CeSnO4 (space group I41/amd)
functional: SevenNet-l3i5 (machine-learned potential)
formation energy per atom: -2.34 eV per atom

RhCo (space group P-6m2), neutral rhodium vacancy (V_Rh), biaxially strained by +2% in the (0001) plane, supercell of 36 atoms, cobalt-rich
functional: PBEsol
formation energy: 2.63 eV

zinc-blende InP (space group F-43m)
functional: HSEsol
calculated min. direct gap: 1.392 eV
lab value: band gap = 1.35 eV (cubic (-43m))

Na2PdC2 (space group P-3m1)
functional: PBE
remark: doubtful: it includes the strain energy of another functional's geometry
formation energy per atom: -0.02 eV per atom

HfTi2 (space group C2/m), (100) surface plane, film thickness 21.2 Å
functional: r2SCAN
remark: doubtful: it includes the strain energy of another functional's geometry
γ_surf: 2.26 J m⁻²

ScInO3 (space group R3c)
functional: SCAN
calculated energy band gap: 3.58 eV

Ir2Pd (space group I4/mmm), In substituting for Pd, under -0.8% of biaxial strain in the (001) plane, 20% In
functional: r2SCAN
density of states N(E) averaged over approximately EF ± 0.4 eV: 1.026 states/eV per atom

WSSe (space group P-3m1), chlorine atom occupying a selenium lattice site (Cl_Se), 1 of 8 replaced
functional: MACE-MPA-0+D3(BJ) (machine-learned potential)
substitution energy E_sub: 0.12 eV

WMo2 (space group I4/mmm), (001) surface plane, film thickness 18.8 Å
functional: LDA
remark: doubtful: it includes the strain energy of another functional's geometry
γ_surf: 3.69 J m⁻²

In2NAs (space group P3m1), (11-20) surface plane, film thickness 3.9 Å
functional: PBE+D3(BJ)
remark: doubtful: it includes the strain energy of another functional's geometry
γ_surf: 0.47 J m⁻²

PtTe (space group R-3m), (11-20) surface plane, film thickness 4.0 Å
functional: MACE-MPA-0 (machine-learned potential)
γ_surf: 0.71 J m⁻²

BaSrF4 (space group R-3m), (11-20) surface plane, film thickness 4.3 Å
functional: HSE06@PBE
calculated min. direct gap: 7.718 eV

Cs2O (space group R-3m), (11-20) surface plane, film thickness 10.7 Å
functional: PBE+D3(BJ)
remark: doubtful: it includes the strain energy of another functional's geometry
γ_surf: 0.25 J m⁻²

SnBiSbTe4 (space group R-3m)
functional: rVV10
calculated energy band gap: 0.23 eV

LiCuGa2Se4 (space group I-4), germanium atom occupying a gallium lattice site (Ge_Ga) (site 2 of 2), 1 of 8 replaced
functional: r2SCAN
calculated largest energy gap near the Fermi level: 0.550 eV
calculated HOMO-LUMO energy gap ΔEHL: 0.000 eV

SnSiO4 (space group Cmmm)
functional: r2SCAN
unit-cell parameter a: 6.250 Å
b: 6.422 Å
unit-cell parameter c: 2.945 Å